Calculated properties

* CdBe$_{3}$S$_{4}$ in I-42m: r²SCAN+rVV10 formation energy -1.06 eV/atom
* Pd$_{5}$Tl in C2/m: r²SCAN formation energy -0.13 eV/atom
* Sc$_{3}$TlSb$_{2}$Te$_{2}$ in R-3m: r²SCAN formation energy -1.10 eV/atom
* W$_{16}$Mo$_{15}$Ru in Immm: LDA formation energy 0.02 eV/atom
* Na$_{2}$Sr$_{4}$(O$_{2}$)$_{5}$ in C2/m: r²SCAN formation energy -1.86 eV/atom
* Ag$_{2}$Cu$_{2}$TeO$_{6}$ in C2/m: r²SCAN formation energy -0.71 eV/atom
* MnKO2 in Cmcm, No. 63: r²SCAN+U formation energy -1.92 eV/atom
* Na$_{2}$SbAsO$_{6}$ in Imma: r²SCAN formation energy -1.64 eV/atom